{"compound": "unsupported 6-cation-layer slab model of the rutile (P42/mnm) TiO2 (101) surface", "system": "under -2% biaxial strain, clean surfaces", "method": "one-shot HSE06 on r2SCAN+rVV10 orbitals and geometries", "remark": "not checked against measurements; these methods wrongly put other TiO2 phases below rutile", "energy relative to the bulk rutile (P42/mnm) phase without strain [meV per cation]": 311.4, "energy of the equally strained crystal that it was cut from relative to the bulk rutile (P42/mnm) phase without strain [meV per cation]": 27.7}